Computed values

Crystal, Symmetry, System, Functional, Energy of formation [eV per atom], experimental value
Zr5As3, P63/mcm, -, r²SCAN, -1.07, -
orthorhombic cesium tin arsenide (CsSnAs), "Pnma, no. 62", -, r2SCAN+rVV10, -0.51, -
spinel magnesium chromite, -, -, r2SCAN+rVV10, -2.68, formation enthalpy = -2.6322 eV/atom (298 K)
triclinic iron oxide (Fe7O10), "P-1, no. 2", -, r2SCAN+U, -1.64, -
rock salt barium sulfide, -, -, r²SCAN, -2.43, "formation enthalpy = -111.2 kcal/mol, or -2.411 eV/atom (291 K)"
monoclinic lithium chromium nitride (Li9Cr2N7), "C2, no. 5", -, r²SCAN, -0.66, -
Ca3YGeSi5, Amm2, -, r²SCAN, -0.57, -
tetragonal Rb4Pb4Sn5 intermetallic, "I4, no. 79", -, GGA-PBE, -0.20, -
SrSnS2, P41212, -, r2SCAN+rVV10, -1.45, -
tetragonal BaTaO2F3, "P4/nmm, no. 129", -, r²SCAN, -3.63, -
cubic cesium indium gallium bromide (Cs2InGaBr6), "Fm-3m, no. 225", -, r²SCAN, -1.36, -
orthorhombic hafnium tantalum oxide (Hf4Ta2O13), "Ima2, no. 46", -, r²SCAN, -3.53, -
hexagonal FeBe3 intermetallic, "P6_3/mmc, no. 194", without spin polarization, r²SCAN, -0.02, -
U2CP, P63/mmc, -, r²SCAN, -0.61, -
trigonal yttrium osmium iodide (YOsI), "P-3m1, no. 164", -, r2SCAN+rVV10, -0.90, -
tetragonal barium uranium sulfide (BaU2S4), "I-42d, no. 122", -, GGA-PBE, -1.52, -
tetragonal NaZnPSe4, "I-4, no. 82", -, r2SCAN+rVV10, -0.56, -
monoclinic manganese titanium oxide (MnTiO4), "P2_1/m, no. 11", -, r2SCAN+U, -2.53, -
orthorhombic potassium copper zirconium selenide (KCuZrSe3), "Cmcm, no. 63", -, r²SCAN, -1.33, -
rhombohedral antimony(III) telluride, -, -, r2SCAN+D4, -0.12, "formation enthalpy = -56.5 kJ/mol (rhombohedral, 298 K)"
monoclinic WBr2Cl2, "P2/c, no. 13", -, r²SCAN, -0.77, -
hexagonal Ta3Co3B2P, "P-6, no. 174", -, r²SCAN, -0.62, -
cubic mercury chromite, "Fd-3m, no. 227", -, HSE, -1.76, -
tetragonal thallium tantalum fluoride (TlTaF6), "P4_2/mcm, no. 132", -, r²SCAN, -3.20, -
monoclinic antimony(III) oxyfluoride, "Cc, no. 9", -, GGA-PBE, -1.74, -
orthorhombic titanium indium nitride (Ti3InN), "Cmcm, no. 63", -, r²SCAN, -1.00, -
trigonal cesium nickel tungsten chloride (CsNiWCl6), "P312, no. 149", -, r2SCAN+U+rVV10, -1.34, -
monoclinic strontium copper scandium selenide (SrCuScSe3), "P2_1/m, no. 11", -, HSEsol, -1.71, -
LuMg2TaN4, P4122, -, r²SCAN, -1.48, -
Sc2PtSn, Pmn21, -, r²SCAN, -0.99, -
orthorhombic RbNa2BO3, "Pmmn, no. 59", -, r²SCAN, -2.14, -
KMgVO4, P63, -, r²SCAN, -2.67, -